compound & symmetry & system & method & result \\
\hline
tetragonal CoZrSbO$_{6}$ & P4$_{2}$nm, tetragonal & 600 K & r²SCAN+U & force from third-order IFCs as % of that from second-order IFCs at classical thermal displacements 20; percent of heat-carrying phonon scattering due to four-phonon processes 9; percent of lattice heat conduction due to interband phonon tunneling 21 \\
CaIn2O4 & Pnma & - & r2SCAN meta-GGA & max. phonon frequency 660 cm^-1; highest Γ-point LO phonon wavenumber 660 cm^-1; phonon band center 309 cm^-1; Debye temperature from the mean phonon frequency 593 K; widest gap in the phonon density of states 9 cm^-1; vibrational zero-point energy 57.5 meV per atom \\